Calculations on an H on metal at an O vacancy holding one H (charge -1; with two electrons trapped on metals) in amorphous Ga-Zn-O with Ga:Zn = 5:1 with LAK on r2SCAN geometries (remark: such values missed their lab check, which had only other elements; a learned potential made the glass; most sites are probably less stable than at charge +1) yield a ²H C_Q magnitude (mean of 6 sites) of 0.097 MHz, a smallest absolute ²H quadrupole coupling constant C_Q among 6 sites of 0.069 MHz, a magnitude of the ²H NQCC C_Q, highest of 6 sites of 0.113 MHz and a standard deviation (1σ) of the magnitude of the ²H quadrupolar coupling constant C_Q over 6 sites of 0.018 MHz. Calculations on an H on metal at an O vacancy holding two H (charge +2) in amorphous In-Ga-O with In:Ga = 3:1 with DFT (r2SCAN) (remark: such values missed their lab check, which had only other elements; a learned potential made the glass; some sites include a lasting rearrangement of the glass) yield a ²H C_Q magnitude (mean of 4 sites) of 0.073 MHz, a smallest absolute ²H quadrupole coupling constant C_Q among 4 sites of 0.042 MHz, a magnitude of the ²H NQCC C_Q, highest of 4 sites of 0.099 MHz and a standard deviation (1σ) of the magnitude of the ²H quadrupolar coupling constant C_Q over 4 sites of 0.024 MHz.